DFT results

## OTl<sub>2</sub> (R-3m, rhombohedral), 2D form, 2-layer
DFT-r2SCAN results
CBM effective mass: 0.16 m₀

## AlAs (Imm2, orthorhombic), neutral missing arsenic atom, biaxially strained by -1.6% in the (110) plane, cell of 32 atoms
DFT-PBEsol results
mean outward displacement of first-shell atoms from the defect site: -0.326 Å
largest atomic shift in the host crystal: 0.433 Å